Calculated properties

| crystal | space group | case | theory | remark | result |
|---|---|---|---|---|---|
| CuGaGe2O6 | R3 | - | r²SCAN | - | formation enthalpy -1.56 eV/atom |
| A15 Mo3Al | - | - | WC | - | lowest zone-centre optic mode frequency (negative when imaginary) 165.7 1/cm |
| Au7Sn | Fm-3m, #225 | - | HSE | - | volume per atom 18.2 A^3/atom |
| MgZnGeS4 | I-4 | +1.2% uniaxial strain along [110] | r²SCAN | - | lowest zone-centre optic mode frequency (negative when imaginary) 108.7 1/cm; one-third of the trace of the high-frequency dielectric tensor 5.018; n_avg (long-wavelength limit, mean over directions) 2.240 |
| TiAuB | P-3m1 | - | HISS | - | near-Fermi-level density of states (DOS, window half-width ≈ 0.2 eV) 0.283 states/eV per atom |
| CoPt2Ni | P2/m, #10 | (001) plane strained biaxially by -1.2% | r²SCAN | - | net spin moment 0.86 μ_B/atom |
| LiBa4AuC2O10 | I-42m | - | GGA-PBEsol | - | volume per atom 14.2 A^3/atom |
| spinel cadmium gallium oxide | - | - | HSE | - | lowest zone-centre optic mode frequency (negative when imaginary) 135.5 1/cm |
| SbS2 | C2/m | +0.5% biaxial strain in the (001) plane | HSE06+D3(BJ) | without LO-TO splitting | highest optical phonon frequency at Γ 515 1/cm |
| Rb4HClBr2 | P2/m | -1% uniaxial strain along [001] | HSE | - | unit cell dimension a 8.226 Å; lattice parameter b 4.749 Å; c-axis length 8.153 Å; crystal density 2.972 g/cm^3; mean nearest-neighbour distance 3.280 Å; minimum distance from Cl to its nearest neighbors 3.294 Å |
| KAgF2 | P6_3/mmc, #194 | (11-20) plane strained biaxially by +3% | GGA-PBEsol | - | lowest zone-centre optic mode frequency (negative when imaginary) -32.93 1/cm; one-third of the trace of the high-frequency dielectric tensor 2.786; n_avg (long-wavelength limit, mean over directions) 1.669 |
| CuZnBi | Cmcm, #63 | - | rVV10 | - | lowest zone-centre optic mode frequency (negative when imaginary) 35.62 1/cm |
| K2PtS2 | Immm, #71 | - | GGA-PBEsol | without LO-TO splitting | highest optical phonon frequency at Γ 351 1/cm |
| V4ZnGeC2 | P-6m2 | - | rSCAN | - | near-Fermi-level density of states (DOS, window half-width ≈ 0.2 eV) 0.569 states/eV per atom |
| Li3LaBi2 | P-3m1, #164 | - | HSE | - | lowest zone-centre optic mode frequency (negative when imaginary) 63.82 1/cm |
| Sr2CuGa3 | Pmm2, #25 | - | PET-OMAD-S (machine-learned potential) | - | bulk modulus B_0 43 GPa |